r2SCAN on HSE06 geometries run on diamond cubic Si [Fd-3m], C–vacancy pair, charge -1, spin 1/2, about Cs symmetry, nucleus: Si with 3 Si at 2.33 to 2.34 Å, with the most spin (remark: the isotropic part lacks core polarization) finished: ²⁹Si isotropic hf coupling (Axx + Ayy + Azz)/3 = -328 MHz, anisotropic ²⁹Si hyperfine constant b (A∥ = a + 2b) = -56.1 MHz
DFT-r2SCAN run on amorphous InGaZnO4 (cooled at 270 K/ps), Ga atom (bonded to 5 O at 1.86 to 2.11 Å), defect-free, quenched sample 5 (remark: such values missed their lab check; a learned potential made the glass) finished: nuclear quadrupole coupling constant C_Q of ⁷¹Ga = 24.6 MHz, quadrupolar asymmetry parameter ηQ = 0.83
r2SCAN+rVV10 run on amorphous SiO2 surface with OH at an areal density of 4.1 nm⁻², C atom (in C3H8HfN; bonded to 3 H and C) of the adsorbed product of the step O-H* + (O)2Hf(NEtMe)2* → (O)3Hf(NEtMe)* + HNEtMe (earlier: Hf(NEtMe)4 binds at O-H and loses NEtMe as HNEtMe, then the grafted group loses NEtMe as HNEtMe to another O-H), surface concentration Γ = 0.69 nm⁻² (remark: one small patch, and a learned potential made the glass; the surface is metastable, as it has a lower form; the product may have lower forms) finished: C-H bond distance = 1.09 Å, carbon–carbon bond length = 1.52 Å, vertical distance above the highest heavy atom of the adsorbate-free surface = 3.5 Å
DFT-PBEsol run on monoclinic HfO2, substitutional F on the O site, O_3c site, charge state q = +1 finished: nearest-neighbor F–Hf distance = 2.14 Å, F–Hf stretching force constant for the nearest Hf atom = 3.8 eV/Å², 2nd shortest F-Hf interatomic distance around F = 2.17 Å, F–Hf stretching force constant for the 2nd nearest Hf atom = 2.3 eV/Å², F–Hf distance (3rd nearest Hf atom) = 2.26 Å, k_stretch(F–Hf) for the 3rd nearest Hf = 1.2 eV/Å²
RPBE//r2SCAN+rVV10 run on bare Ru(0001), reaction BuNH2 → C4H10N* + H* (by N-H scission; BuNH2 = butylamine), 1.01 nm² cell (remark: r2SCAN+rVV10 missed its lab check on barriers) finished: barrier height measured from the adsorbed state = 1.29 eV, transition-state energy relative to the separated reactants = 1.03 eV
HSE06-D3(BJ)//r2SCAN+rVV10 run on β-Si3N4(0001) surface with 6.0 NH2/nm² and 6.0 NH/nm², reaction N-SiCl3* + N2H4 → N-SiCl2(NHNH2)* + HCl (co-reactant's ligand exchange; following N-H* + SiCl4 → N-SiCl3* + HCl; the grafted Si is bonded to one NH of the surface), 1.50 nm² surface cell (remark: r2SCAN+rVV10 missed its lab check on barriers; other bonds change too) finished: reverse barrier from the adsorbed products = 0.92 eV, maximum uphill energy along the full pathway through desorption, from any state to any later one = 1.19 eV